Computed values

GGA-PBE gives a neutral Li-on-Mg antisite in LiCaMg2 [P4/mmm] (32-atom cell) an average outward movement of the atoms coordinating the defect site of 0.004 Å and a largest atomic shift in the host crystal of 0.039 Å.
r2SCAN+rVV10 predicts that a neutral Se vacancy (VSe) (site 1 of 3) in Mo4SSe3Te4 [Pm, monoclinic] (24 atoms per supercell) has an average outward movement of the atoms coordinating the defect site of -0.042 Å and a largest atomic shift in the host crystal of 0.058 Å.